Simulation summary

| Crystal | System | Theory | Remark | Axial ¹⁸¹Ta hyperfine coupling b (A∥ = a + 2b) [MHz] |
|---|---|---|---|---|
| c-elemental silicon | Ta(Si) center, charge -1, spin 1, about Td symmetry, nucleus: Ta with 4 Si at 2.49 Å, part of the defect and with the most spin | DD-PBE0 on HSE06 geometries | transition-metal guests' couplings missed their lab check; the orbital term is left out, and may be large; the isotropic part lacks core polarization | 0.00 |
| baddeleyite-type hafnium dioxide | Taᵢ center, charge +2, spin 1/2, about C1 symmetry, nucleus: Ta with 7 O at 2.07 to 2.39 Å and 2 Hf at 2.54 to 2.76 Å, part of the defect and with the most spin | PBEsol on HSE06 geometries | transition-metal guests' couplings missed their lab check; the orbital term is left out, and may be large; the isotropic part lacks core polarization | 65.4 |